Calculated properties

Q: What does PBEsol give for the strontium phosphide Sr2P [R-3m]?
A: The electronic density of states near the Fermi level (within about 0.2 eV) is 0.548 states/eV per atom and the average vF is 3.249 10⁵ m/s.

Q: What does PBEsol give for the (0001) surface of Rh2In3 [P-3m1] (10.9 Å film)?
A: The electronic density of states near the Fermi level (within about 0.2 eV) is 0.547 states/eV per atom.